Computed values

HSE predicts that triclinic (NOF₂)(BF₄) (P1) has a calculated direct band gap of 4.12 eV. HSE predicts that monoclinic SrGd₂ThAs₄ (P2/c) has a calculated direct band gap of 0.11 eV. r2SCAN+rVV10 gives orthorhombic barium metavanadate (BaV₂O₆) (Ccce) a calculated direct band gap of 2.42 eV. HSE predicts that tetragonal Be₂TeSe (I4̄2d) has a calculated direct band gap of 2.93 eV and a calculated band gap including spin-orbit coupling of 2.72 eV. HSE gives monoclinic AlNbO₃ (C2/m) a calculated direct band gap of 1.38 eV. r²SCAN predicts that orthorhombic Ca₂PO₃N (P2₁2₁2₁) (non-spin-polarized) has a calculated direct band gap of 4.64 eV. HSE predicts that Sr9Y2O12 (P-3m1) has a calculated direct band gap of 4.91 eV. HSE gives hexagonal MoB₂S₄ (P6₃/mmc) a calculated direct band gap of 2.47 eV and a calculated band gap including spin-orbit coupling of 1.86 eV. HSE predicts that tetragonal lithium iodide (LiI) (I4/mmm) has a calculated direct band gap of 4.48 eV. In the lab, LiI (rock salt, Fm-3m) shows a band gap of 6.1 eV (mostly low-temperature values). HSE gives rhombohedral CsTa₃O₈ (R3̄c) a calculated direct band gap of 4.95 eV, a calculated band gap including spin-orbit coupling of 4.80 eV, a ρ of 5.73 g/cc and an E_compound − E_competing phases of 56 meV per atom. HSE predicts that monoclinic GeSiF₆ (C2/c) has a calculated direct band gap of 7.09 eV and a calculated band gap including spin-orbit coupling of 7.05 eV. HSE gives tetragonal ZnInAlGeSb₄ (I4̄) a calculated direct band gap of 0.68 eV, a ρ of 5.25 g/cc and an E_compound − E_competing phases of 24 meV per atom. r2SCAN+U predicts that BiCu2O4 (I-4) has a calculated direct band gap of 0.59 eV. HSEsol predicts that monoclinic MgIn₄Se₇ (P2₁) has a calculated direct band gap of 1.69 eV and a ρ of 5.07 g/cc. r2SCAN+rVV10 predicts that orthorhombic HfSnGeS₄ (Pnma) has a calculated direct band gap of 1.13 eV. HSE predicts that tetragonal Pd₂PtS₃ (P4₂/mmc) has a calculated direct band gap of 1.07 eV.